Calculated properties

At the DFT-LDA level, NbCrBa2S4O2 (space group I4/mmm) (remark: not the ground state; doubtful: it includes the strain energy of another functional's geometry) shows a mixing enthalpy with respect to Fm-3m Ba2CrNbO6 and Fm-3m Ba2CrNbS6 of 74.82 meV atom⁻¹.